{"formula": "Sr-Cu-In compound Sr12Cu5In", "sg": "Immm, no. 71", "xc": "r2SCAN meta-GGA", "ρλ product along the least favorable axis [×10⁻¹⁶ Ω m²]": 54.1}
{"formula": "Sc-Ir-Au compound Sc4IrAu3", "sg": "P4/mmm, no. 123", "xc": "r2SCAN meta-GGA", "ρλ product along the least favorable axis [×10⁻¹⁶ Ω m²]": 10.8}
{"formula": "Ca-La-Pd-Sn compound CaLaPdSn2", "sg": "C2/m, no. 12", "xc": "r2SCAN meta-GGA", "ρλ product along the least favorable axis [×10⁻¹⁶ Ω m²]": 39.6}
{"formula": "Sc-Co-Al-Sn compound Sc3CoAl3Sn2", "sg": "P-62m, no. 189", "xc": "r2SCAN meta-GGA", "ρλ product along the least favorable axis [×10⁻¹⁶ Ω m²]": 26.4}
{"formula": "Y-Mg-Ag compound Y3Mg3Ag2", "sg": "P-62m, no. 189", "xc": "r2SCAN meta-GGA", "ρλ product along the least favorable axis [×10⁻¹⁶ Ω m²]": 21.5}
{"formula": "Mg-Pd-Au compound MgPd2Au5", "sg": "Pbam, no. 55", "xc": "r2SCAN meta-GGA", "ρλ product along the least favorable axis [×10⁻¹⁶ Ω m²]": 18.3}
{"formula": "Ba-Mg-In compound Ba2Mg6In3", "sg": "P-62m, no. 189", "xc": "r2SCAN meta-GGA", "ρλ product along the least favorable axis [×10⁻¹⁶ Ω m²]": 39.6}
{"formula": "BiCrO4 (bismuth chromium oxide)", "sg": "Fddd, no. 70", "xc": "r²SCAN+U", "ρλ product along the least favorable axis [×10⁻¹⁶ Ω m²]": 737, "transport spin polarization Pt [%]": 100}
{"formula": "LaFeCoP2", "sg": "I-4m2", "xc": "r2SCAN meta-GGA", "ρλ product along the least favorable axis [×10⁻¹⁶ Ω m²]": 18.4}
{"formula": "Sc2ReSi2 (scandium rhenium silicide)", "sg": "P4/mbm, no. 127", "xc": "r2SCAN meta-GGA", "ρλ product along the least favorable axis [×10⁻¹⁶ Ω m²]": 20.1}
{"formula": "Mg-Zr-Au compound MgZrAu4", "sg": "Cmmm, no. 65", "xc": "r2SCAN meta-GGA", "ρλ product along the least favorable axis [×10⁻¹⁶ Ω m²]": 21.5}
{"formula": "BaAgAs2", "sg": "Cmcm", "xc": "r²SCAN+rVV10", "ρλ product along the least favorable axis [×10⁻¹⁶ Ω m²]": 191}
{"formula": "Ni-Pt compound NiPt5", "sg": "P4/mmm, no. 123", "xc": "r2SCAN meta-GGA", "ρλ product along the least favorable axis [×10⁻¹⁶ Ω m²]": 7.20, "transport spin polarization Pt [%]": 3}
{"formula": "Hf-Cu-Zn compound Hf2Cu2Zn", "sg": "P4/mbm, no. 127", "xc": "r2SCAN meta-GGA", "ρλ product along the least favorable axis [×10⁻¹⁶ Ω m²]": 30.7}
{"formula": "Sc8CuC4 (scandium copper carbide)", "sg": "I4/m, no. 87", "xc": "r2SCAN meta-GGA", "ρλ product along the least favorable axis [×10⁻¹⁶ Ω m²]": 113}
{"formula": "Ta-V-Ru compound Ta4VRu3", "sg": "P4/mmm, no. 123", "xc": "r2SCAN meta-GGA", "ρλ product along the least favorable axis [×10⁻¹⁶ Ω m²]": 17.0}
{"formula": "Mg4Pt2In5", "sg": "P2/m", "xc": "r2SCAN meta-GGA", "ρλ product along the least favorable axis [×10⁻¹⁶ Ω m²]": 18.8}
{"formula": "Ba-Pd-In compound Ba2Pd3In5", "sg": "Ibam, no. 72", "xc": "r2SCAN meta-GGA", "ρλ product along the least favorable axis [×10⁻¹⁶ Ω m²]": 33.0}
{"formula": "ScAg2Zn", "sg": "I-4m2", "xc": "r2SCAN meta-GGA", "ρλ product along the least favorable axis [×10⁻¹⁶ Ω m²]": 17.8}
{"formula": "Co2FeAl", "sg": "P4/mmm", "xc": "r2SCAN meta-GGA", "ρλ product along the least favorable axis [×10⁻¹⁶ Ω m²]": 16.6, "transport spin polarization Pt [%]": 99}
{"formula": "La-Pd-Ga compound La2PdGa10", "sg": "I4/mmm, no. 139", "xc": "r2SCAN meta-GGA", "ρλ product along the least favorable axis [×10⁻¹⁶ Ω m²]": 48.9}
{"formula": "Ba3YRh2O9 (barium yttrium rhodium oxide)", "sg": "P-3m1, no. 164", "xc": "r2SCAN meta-GGA", "ρλ product along the least favorable axis [×10⁻¹⁶ Ω m²]": 60.7, "transport spin polarization Pt [%]": -100}
{"formula": "LaRhZnSi2 (lanthanum rhodium zinc silicide)", "sg": "I-4m2, no. 119", "xc": "r2SCAN meta-GGA", "ρλ product along the least favorable axis [×10⁻¹⁶ Ω m²]": 18.8}
{"formula": "Y2Cu3Zn2", "sg": "C2/m", "xc": "r2SCAN meta-GGA", "ρλ product along the least favorable axis [×10⁻¹⁶ Ω m²]": 19.4}